monoclinic TiNiCu$_{2}$ (space group #11), under biaxial strain of -1% in the (001) plane | r²SCAN | longest Ni–neighbour distance in the first coordination sphere 2.785 Å | strain perpendicular to the (001) plane 0.874 %
orthorhombic nickel monogermanide, uniaxial strain ε = -1% along [001] | r²SCAN | longest Ni–neighbour distance in the first coordination sphere 2.793 Å | average transverse strain 0.297 %
Ni4B3 (space group Pnma), at 6 GPa | r²SCAN | longest Ni–neighbour distance in the first coordination sphere 2.590 Å | dilatation ΔV/V -2.038 %
orthorhombic CoNiZnO$_{4}$ (space group #74) | GGA-PBEsol | longest Ni–neighbour distance in the first coordination sphere 2.023 Å
Zr3NiO (space group Cmcm), -1% uniaxial strain along [100] | r²SCAN | longest Ni–neighbour distance in the first coordination sphere 2.656 Å | average transverse strain 0.292 %
orthorhombic Y$_{2}$Ni$_{8}$SiGe (space group #71), under biaxial strain of +2% in the (001) plane | r²SCAN | longest Ni–neighbour distance in the first coordination sphere 2.936 Å | strain perpendicular to the (001) plane -1.515 %
FeCoNi6 (space group Cmcm), +0.5% biaxial strain in the (010) plane | GGA-PBEsol | longest Ni–neighbour distance in the first coordination sphere 2.500 Å | strain perpendicular to the (010) plane -0.586 %
orthorhombic NiAg$_{8}$In$_{5}$ (space group #38), under 5 GPa pressure | r²SCAN | longest Ni–neighbour distance in the first coordination sphere 3.051 Å | dilatation ΔV/V -4.896 %
SrIrNi (space group Imma), +0.8% uniaxial strain along [100] | r²SCAN | longest Ni–neighbour distance in the first coordination sphere 2.679 Å | average transverse strain -0.321 %
orthorhombic Co$_{2}$Ni$_{3}$Al$_{3}$ (space group #38), under 5 GPa pressure | GGA-PBEsol | longest Ni–neighbour distance in the first coordination sphere 2.921 Å | dilatation ΔV/V -2.458 %
orthorhombic Fe$_{2}$Ni (space group #71), under biaxial strain of -1% in the (010) plane | GGA-PBEsol | longest Ni–neighbour distance in the first coordination sphere 2.587 Å | strain perpendicular to the (010) plane 1.517 %
monoclinic NiAl$_{2}$ (space group #12), under biaxial strain of +1.5% in the (100) plane | r²SCAN | longest Ni–neighbour distance in the first coordination sphere 2.907 Å | strain perpendicular to the (100) plane -0.812 %
monoclinic Fe$_{3}$Co$_{2}$Ni$_{7}$ (space group #5), under biaxial strain of -2% in the (001) plane | GGA-PBEsol | longest Ni–neighbour distance in the first coordination sphere 2.483 Å | strain perpendicular to the (001) plane 1.088 %
orthorhombic Ni$_{5}$Cu$_{2}$Au$_{2}$ (space group #71), under biaxial strain of -1% in the (001) plane | GGA-PBEsol | longest Ni–neighbour distance in the first coordination sphere 2.715 Å | strain perpendicular to the (001) plane 1.022 %
orthorhombic PdPtNi$_{4}$B$_{2}$ (space group #38), under biaxial strain of -0.8% in the (001) plane | r²SCAN | longest Ni–neighbour distance in the first coordination sphere 2.033 Å | strain perpendicular to the (001) plane 1.024 %
monoclinic Co$_{5}$Pd$_{2}$Ni$_{5}$ (space group #12), under biaxial strain of -2% in the (010) plane | r²SCAN | longest Ni–neighbour distance in the first coordination sphere 2.639 Å | strain perpendicular to the (010) plane 2.266 %
orthorhombic NiPdIn$_{2}$ (space group #25), under biaxial strain of +1% in the (001) plane | r²SCAN | longest Ni–neighbour distance in the first coordination sphere 3.246 Å | strain perpendicular to the (001) plane -1.042 %
wolframite-type nickel(II) molybdate, uniaxial strain ε = +0.8% along [010] | HSE | longest Ni–neighbour distance in the first coordination sphere 2.120 Å | average transverse strain -0.239 %
orthorhombic BaYb$_{2}$NiO$_{5}$ (space group #71), uniaxial strain ε = +1.5% along [001] | HSE | longest Ni–neighbour distance in the first coordination sphere 1.854 Å | average transverse strain -0.394 %
orthorhombic TaNb$_{3}$Ni$_{8}$Cu$_{4}$ (space group #42) | r²SCAN | longest Ni–neighbour distance in the first coordination sphere 2.642 Å
orthorhombic CoNiInSb (space group #51), under biaxial strain of -1.5% in the (100) plane | GGA-PBEsol | longest Ni–neighbour distance in the first coordination sphere 2.597 Å | strain perpendicular to the (100) plane 2.037 %
monoclinic Zr$_{2}$NiGeSi (space group #12), under biaxial strain of -1.2% in the (001) plane | r²SCAN | longest Ni–neighbour distance in the first coordination sphere 2.438 Å | strain perpendicular to the (001) plane 0.993 %
orthorhombic ScNiAl$_{2}$ (space group #63) | r²SCAN | longest Ni–neighbour distance in the first coordination sphere 2.916 Å
orthorhombic TaVNi$_{6}$ (space group #25), under biaxial strain of +1.2% in the (010) plane | r²SCAN | longest Ni–neighbour distance in the first coordination sphere 2.680 Å | strain perpendicular to the (010) plane -0.881 %